Calculated properties

Measurements on TiO2 (tetragonal (γ)) find a formation enthalpy of -3.26 eV/atom (298 K). When TiO2 (space group P2_1/m, no. 11) is calculated with DFT (r2SCAN), the formation energy per atom is -3.3 eV/atom.

When BaSbTe3 (space group P212121) is calculated with DFT (r2SCAN), the formation energy per atom is -0.9 eV/atom.

When Dy2NiReO6 (space group P2_1/c, no. 14) is calculated with r²SCAN+U, the formation energy per atom is -2.8 eV/atom.

When LiTl4F5 (space group I4/m, no. 87) is calculated with r²SCAN+rVV10, the formation energy per atom is -2.1 eV/atom.